DFT results

crystal & space group & method & net magnetic moment [μB per atom] \\
\hline
Fe$_2$Co$_4$BeB$_2$ & I4/mcm, tetragonal & DFT-r2SCAN & 1.21 \\
MnPtIn & P6$_3$/mmc, hexagonal & DFT-r2SCAN & 1.40 \\
Ta4Co3 & P6/mmm & DFT-r2SCAN & 0.00 \\
LiAgFe4O8 & R3m & DFT-r2SCAN & 0.86 \\
Ti$_2$TcOs & Fm-3m, cubic & DFT-r2SCAN & 0.00 \\
Ti$_2$NbGa & F-43m, cubic & DFT-PBE & 0.42 \\
NaAlTe$_2$ & Pna2$_1$, orthorhombic & DFT-PBE & 0.00 \\
Mn$_2$Si$_2$O$_7$ & C2/m, monoclinic & r²SCAN+U+rVV10 & 0.00 \\